Within rev-vdW-DF2, a sheet of Ti3Se4Te2 is found to have a formation energy from the elements of -1.0 eV per atom.